Simulation summary

Q: What does DFT-HSE06 give for As on N's site next to Mn on Ga's site in wurtzite GaN in P63mc (charge -1, spin 5/2, about C3v symmetry, nucleus: Ga with 3 N at 1.94 to 1.95 Å and 1 As at 2.25 Å, 3.84 Å from the atom with the most spin, mean of 3 alike) (remark: the isotropic part lacks core polarization)?
A: The smallest-magnitude principal value of the ⁶⁹Ga hyperfine tensor is 8.61 MHz, the gallium-69 hyperfine parameter along the principal axis of second-strongest coupling is 9.22 MHz and the largest-magnitude principal value of the ⁶⁹Ga hyperfine tensor is 11.2 MHz.

Task: estimate the DFT-PBEsol result for adsorbed atomic Br on the (111) surface of cubic Cu (copper) in Fm3̄m, #225 (Br adsorbed mid-terrace on unreconstructed vicinal (332), coordinated to 1 terrace Cu, close-packed B-type steps (triangular microfacet), terrace width 11.7 Å, one Br per 7.6 Å of step).
Answer: height h above the ideal (unrelaxed) terrace 2.25 Å and shortest bromine-copper distance 2.30 Å

Q: What does r2SCAN+rVV10//rev-vdW-DF2 give for the reaction Rh(acac)(cod)* → Rh(acac)* + cod* on Rh(111) precovered with 23.5 B per nm² (1.57 nm² cell, acac: acetylacetonate, cod: 1,5-cyclooctadiene) (remark: the same calculation in rev-vdW-DF2 missed its lab check on clean surfaces' barriers; the surface itself rearranges; an adsorbed state may be short-lived; the layer has a lower arrangement that the search missed; the barrier may be far too high, as the path may not begin at the reactant's lowest pose; the layer rearranges into a higher form than its reference, and a lower one may exist; the search may have missed a lower arrangement of the layer; the path may rise further; only an estimate, as no saddle converged; the slab's lower magnetic state isn't used)?
A: The reaction barrier measured from the adsorbed reactant is 0.69 eV.

Q: What does optB86b-vdW give for a 5-layer stack of H-MoTe2 in AbA CaC AbA BcB CaC stacking (stacking sequence read from the bottom up, capital letters denote anions) (remark: not checked against measurements)?
A: The VBM relative to the vacuum level above is -5.029 eV and the EC − E_vac,top is -4.234 eV.

Q: What does optB86b-vdW on r2SCAN geometries give for osmium diffusing by the vacancy mechanism in cubic NiAl (nickel monoaluminide) in Pm3̄m, #221 (on the Ni sublattice, in a pair with one Ni vacancy) (remark: the same calculation in r2SCAN missed its lab check)?
A: The diffusion activation energy at constant vacancy concentration is 3.61 eV.

Q: What does DFT-HSE06 give for an osmium-on-aluminum substitution in AlN (aluminium nitride) (charge +3, spin 1, about C3v symmetry, nucleus: Al with 4 N at 1.86 to 2.01 Å, 3.23 Å from the atom with the most spin, mean of 3 alike) (remark: the isotropic part lacks core polarization)?
A: The aluminum-27 A-tensor principal value closest to zero is 0.31 MHz, the ²⁷Al principal hyperfine constant Aii (middle in magnitude) is 0.61 MHz and the principal ²⁷Al hyperfine coupling of largest magnitude is 5.46 MHz.

Task: estimate the DFT-r2SCAN result for Ca on Al's site next to La on Al's site in alpha-Al2O3 in R-3c (in its lowest form at each charge) (remark: not checked against measurements).
Answer: relaxation volume in charge state -1 with the Fermi level at the valence band maximum 29.6 Å^3, relaxation volume in charge state -1 with the Fermi level at the conduction band minimum 21.7 Å^3, linear strain dependence of the formation energy under in-plane biaxial tension on (001), defect charge -1, Fermi level pinned at the valence band edge -1078 meV/%, lowest slope of formation energy vs. tensile strain among defect orientations, uniaxial stress along [100], charge -1, Fermi level at the valence band maximum -406 meV/% and max. dE_f/dε over orientations (uniaxial stress ∥ [100], tensile ε > 0, q = -1, EF = E_VBM) -367 meV/%

Q: What does r2SCAN+rVV10 give for Zn-doped polar orthorhombic Hf₀.₅Zr₀.₅O₂ (Pca2₁) with Zn on 3.12% of cation sites and charge-compensating vacancies on 1.56% of O sites (film orientation (001), biaxial strain -2%, one Zr₁₆Hf₁₅ZnO₆₃ SQS, switching path: uniform, polar ↔ spacer layer swap) (remark: this method missed its lab check; real films switch at far lower fields)?
A: The ideal coercive field from the steepest point of the switching energy profile, forward is 12.7 MV/cm and the intrinsic switching field from the maximum slope of the energy path, backward is 10.9 MV/cm.

Q: What does ωB97M-V//ωB97X-D3(BJ) give for the product complex for the gas-phase ligand-exchange reaction MoOF₄ + TiCl₄ → MoOClF₃ + TiCl₃F (singlet state) (remark: not checked against measurements)?
A: The relative enthalpy ΔH at 298 K (isolated reactants taken as zero) is -44.4 kJ mol⁻¹.

Task: estimate the DFT-r2SCAN result for an O atom (bonded to 1 Ga and 2 Zn; 3.03 Å from the defect) at interstitial H (charge +1; as a hydroxyl; nearest metals Zn at 2.4 Å, Zn at 2.4 Å, Zn at 2.5 Å, Zn at 2.5 Å and Zn at 2.7 Å) in a-Ga-Zn-O (cation ratio Ga:Zn = 1:5) (remark: such values missed their lab check; a learned potential made the glass; the sign means little, as η is near 1).
Answer: ¹⁷O quadrupolar coupling constant C_Q -4.37 MHz and asymmetry parameter of the nuclear quadrupole interaction 0.93

Q: What does LAK on r2SCAN geometries give for heavily tin-doped GaN (P63mc, 6.25% of the nitrogen replaced, 2.7×10²¹ dopant atoms/cm³) (regularly spaced neutral dopants, constrained to the pristine r2SCAN cell, no SO coupling) (remark: not checked against measurements)?
A: The theoretical centroid of the minority-spin Sn p-derived in-gap level, measured from the valence band maximum is 1.42 eV, the theoretical onset of the minority-spin Sn p-derived gap state above the VBM is 0.96 eV, the theoretical top of the spin-minority Sn p states within the gap relative to the valence band maximum is 1.98 eV, the occupation of the minority-spin Sn p level in the band gap is 100 % and the Sn character of the minority-spin Sn p level in the band gap is 36 %.

Task: estimate the DFT-r2SCAN result for a potassium-on-aluminum substitution in cubic AlMo₃ in Pm3̄n, #223 (remark: not checked against measurements).
Answer: defect formation energy of dissolved K, chemical potentials fixed by bulk K and bulk Al 8.68 eV

Task: estimate the DFT-r2SCAN result for a single interstitial Ni atom in a-HfAl₂O₅ (total charge +1, EF halfway between the band edges, sample mean over cells with the metal at each cell's lowest-energy site) (remark: not checked against measurements; a learned potential made the glass; the glass settled further in some cells).
Answer: solution energy with bulk nickel as the reference state 1.13 eV and insertion energy relative to an isolated Ni atom -3.46 eV

Task: estimate the DFT-HSE06 result for O_i in amorphous InGaZnO₄ generated with a cooling rate of 270 K/ps (remark: a learned potential made the glass; not checked against measurements; it may sooner change its charge at some sites; a lower hop is often missed).
Answer: standard deviation over sites of the lowest single-hop barrier (charge -2, the spare oxide ion moves on) 0.30 eV

Task: estimate the RPBE//rev-vdW-DF2 result for the reaction of adsorbed CH₃OH with adsorbed F to give adsorbed CH₃O and adsorbed HF on Mo(321) pre-covered with 10.8 F atoms per nm² (simulation cell of 1.11 nm² in the surface plane).
Answer: activation energy Ea (reference: reactants adsorbed separately) 0.36 eV and reverse Ea relative to isolated adsorbed products 0.47 eV

Task: estimate the HSE06 ΔSCF on r2SCAN+rVV10 geometries result for a C atom (in C6H18N3Si; bonded to 3 H and N; one of 6 alike) of the adsorbed product of the step N-H* + SiH(NMe2)3 → N-Si(NMe2)3* + H2 on Si₃N₄(0001) (β phase, NH₂: 6.0 nm⁻², NH: 6.0 nm⁻²) (areal coverage of 0.67 per square nanometer) (remark: not checked against measurements; the product may have lower forms).
Answer: C 1s core-level shift relative to C bonded to 3 H and N in gas-phase SiH(NMe2)3 -1.10 eV